[r2SCAN+rVV10] single Mg adatom on clean InP(110) (remark: this method missed its lab check on barriers; the adatom is metastable, as it's lower once it enters or rearranges the surface): E_a for hopping along the fast-diffusion direction = 0.758 eV
[DFT (PBEsol)] isolated Au_ad on W(110) (biaxial tension, ε = 1.5%) (remark: not checked against measurements): E_a for hopping along the fast-diffusion direction = 0.264 eV
[r2SCAN+rVV10] single indium adatom supported on monolayer SnS₂ in the 1T phase (remark: this method missed its lab check on barriers; may depend on the cell and k-mesh): E_a for hopping along the fast-diffusion direction = 0.127 eV
[r2SCAN+rVV10] single Al adatom supported on a WSe₂ monolayer sheet (remark: this method missed its lab check on barriers; the program warned about an electronic state): E_a for hopping along the fast-diffusion direction = 0.169 eV
[RPBE] single Bi atom adsorbed on Zr(0001) (remark: the same calculation in r2SCAN+rVV10 missed its lab check on barriers; the program warned about an electronic state; the slab's magnetism may be an artefact): E_a for hopping along the fast-diffusion direction = 0.032 eV
[r2SCAN+rVV10] single V atom adsorbed on Ir(111) (remark: this method missed its lab check on barriers): E_a for hopping along the fast-diffusion direction = 0.511 eV
[RPBE] isolated Ta_ad on Rh(111) (biaxial tension, ε = 3%) (remark: not checked against measurements): E_a for hopping along the fast-diffusion direction = 0.376 eV
[HSE06//r2SCAN+rVV10] single Ti adatom supported on a MoTe₂ monolayer sheet (remark: the same calculation in r2SCAN+rVV10 missed its lab check on barriers): E_a for hopping along the fast-diffusion direction = 0.414 eV
[r2SCAN+rVV10] isolated Ag_ad on Al(111) (biaxial tension, ε = 3%) (remark: not checked against measurements): E_a for hopping along the fast-diffusion direction = 0.068 eV, energy barrier for the exchange mechanism with a surface atom = 0.516 eV
[HSE06//r2SCAN+rVV10] a single Ta adatom on monolayer 1T-ZrS2 (remark: the same calculation in r2SCAN+rVV10 missed its lab check on barriers; the program warned about an electronic state; may depend on the cell and k-mesh): E_a for hopping along the fast-diffusion direction = 1.272 eV
[r2SCAN+rVV10] isolated Mo atom adsorbed on Cu(100) covered by two pseudomorphic Zn overlayers (remark: not checked against measurements; the search for paths was incomplete; a lower site may have been missed; the adatom is metastable, as it's lower once it enters or rearranges the surface; it may sink or react before it hops; a saddle lies slightly off the traced path; the adatom is partly embedded, or the surface buckles under it; probably depends on the cell's size; functionals disagree on its spin; the added element's arrangement is assumed): E_a for hopping along the fast-diffusion direction = 0.195 eV, adatom migration barrier for hopping in the second most favorable direction = 0.352 eV, energy barrier for the exchange mechanism with a surface atom = 0.099 eV
[DFT (PBEsol)] a single Ni adatom on Si(100)-(2×1), with one OH and one H on each dimer, and every OH on the same side of the row (remark: the same calculation in r2SCAN+rVV10 missed its lab check on barriers; it lies within the top layers, so is no ordinary adatom; the saddle lies beneath the surface): E_a for hopping along the fast-diffusion direction = 0.811 eV
[DFT (PBEsol)] single Ag atom adsorbed on Ta(100) (remark: the same calculation in r2SCAN+rVV10 missed its lab check on barriers): E_a for hopping along the fast-diffusion direction = 0.555 eV
[rev-vdW-DF2] a single Ta adatom on bare TiC(100) (remark: the same calculation in r2SCAN+rVV10 missed its lab check on barriers): E_a for hopping along the fast-diffusion direction = 1.037 eV
[RPBE] one adsorbed Pt atom on a (111)-oriented Au substrate compressed by 1.5% along both in-plane directions (remark: not checked against measurements): E_a for hopping along the fast-diffusion direction = 0.105 eV
[DFT (PBEsol)] a single Ru adatom on Ag(111) under 1.5% of biaxial tension (remark: not checked against measurements): E_a for hopping along the fast-diffusion direction = 0.036 eV
[DFT (PBEsol)] single P atom adsorbed on Mg(0001) (remark: the same calculation in r2SCAN+rVV10 missed its lab check on barriers): E_a for hopping along the fast-diffusion direction = 0.212 eV
[DFT (PBEsol)] single W adatom on the Ru_0.75Ti_0.25 top layer of Ru(0001) (remark: not checked against measurements; the added element's arrangement is assumed): E_a for hopping along the fast-diffusion direction = 1.768 eV
[r2SCAN+rVV10] single tin adatom supported on monolayer HfS₂ in the 1T phase (remark: this method missed its lab check on barriers; may depend on the cell and k-mesh): E_a for hopping along the fast-diffusion direction = 0.407 eV
[r2SCAN+rVV10] isolated W atom adsorbed on Mo(110) covered by two pseudomorphic Nb overlayers (remark: not checked against measurements; the added element's arrangement is assumed): E_a for hopping along the fast-diffusion direction = 0.393 eV
[RPBE] single Mn atom adsorbed on Pt(111) (remark: the same calculation in r2SCAN+rVV10 missed its lab check on barriers): E_a for hopping along the fast-diffusion direction = 0.140 eV
[r2SCAN+rVV10] single Os atom adsorbed on Ti(0001) (remark: this method missed its lab check on barriers): E_a for hopping along the fast-diffusion direction = 0.238 eV
[HSE06//r2SCAN+rVV10] single Pd adatom on clean GaAs(110) (remark: the same calculation in r2SCAN+rVV10 missed its lab check on barriers; it lies within the top layers, so is no ordinary adatom): E_a for hopping along the fast-diffusion direction = 0.445 eV
[rev-vdW-DF2] a single S adatom on bare TaC(100) (remark: the same calculation in r2SCAN+rVV10 missed its lab check on barriers): E_a for hopping along the fast-diffusion direction = 0.394 eV